First-principles data

We ran r2SCAN+rVV10 on Hf1 S2 Se4 Zr2 in P-3m1 and found that its mass density is 5.58 g/cc, its ΔE vs. competing phases is 10 meV/atom and its atomisation energy per atom is 5.59 eV per atom.